| Compound | Symmetry | Method | DOS at EF [per eV per atom] |
|---|---|---|---|
| Cr2NiPt9 | P4/mmm | r2SCAN | 1.24 |
| tetragonal Ba4Pd | I4/mmm | r2SCAN+rVV10 | 0.62 |
| tetragonal La6InSn | P4/mmm | r2SCAN | 1.11 |
| TaGa3 | Imm2 | r2SCAN | 0.40 |
| cubic Ag3Sb4F24 | I-43d | r2SCAN | 0.38 |
| tetragonal W5Ge3 | I4/mcm | r2SCAN | 0.50 |
| rhombohedral SrPd2CuGa4 | R-3m | r2SCAN | 0.34 |
| hexagonal Sc4GaN3 | P6_3/mmc | r2SCAN | 0.23 |
| hexagonal Sr2Pd3Zn | P6_3/mmc | r2SCAN | 0.39 |
| rhombohedral SrCa2Pt7B2 | R-3m | r2SCAN | 0.20 |
| rhombohedral MgCr4S8 | R-3m | r2SCAN | 0.33 |
| orthorhombic TaPd2Cu | Pmmn | r2SCAN | 0.48 |